Calculated properties

wurtzite GaN with O on 12.5% of the anion sites and compensating vacancies on 4.17% of the cation sites, stress-free, Ga46N42O6 cell by DFT-LDA (remark: not checked against measurements) → electromechanical coupling kt² 1.9 %
thermal ALD of Ru on Ru(0001) from Ru(dmbd)(CO)3, then chd, doses: 10 Pa for 2 s then 100 Pa for 10 s, with 5 s purges, chd: 1,3-cyclohexadiene, dmbd: 2,3-dimethylbutadiene by a mean-field microkinetic model on r2SCAN+rVV10//rev-vdW-DF2 (worse than guessing on published processes) (remark: this model missed its lab check; the model has no sink for the precursor's carbon, so any that stays limits growth; no growth of Ru, with solid C favoured; that may be false, as this functional puts deposition too far uphill) → net Ru growth per cycle (200 °C) 0.00 atoms/nm², net Ru growth per cycle (300 °C) 0.00 atoms/nm², net Ru growth per cycle (400 °C) 0.0074 atoms/nm²
O-covered NiAl(110) at a coverage of 26.0 O atoms/nm², starting from the clean surface, 0.92 nm^2 surface supercell by r2SCAN+rVV10 (remark: a rebuilt layer, which a real surface needn't reach; from a provisional projection) → mean ICOHP of the intact back bonds to Al before the modification (surface Ni bonded to 1 O of the added atoms) -1.29 eV, mean ICOHP of the intact back bonds to Al after the modification (surface Ni bonded to 1 O of the added atoms) -1.44 eV
bare Mo(110), surface Mo atom (bonded to 10 Mo, and to N of the adsorbate; 0.2 Å above the adsorbate-free surface's top heavy atom; one of 3 alike) beside intact adsorbed ZrCp(NMe2)3, coverage 0.89 per nm² by r2SCAN on r2SCAN+rVV10 geometries → Bader charge of Mo (ground state) 0.17 e, Bader charge of Mo (with the core hole, counting its charge) -0.28 e, range of the initial-state Mo 3d5/2 shifts over the like atoms (highest less lowest) 0.07 eV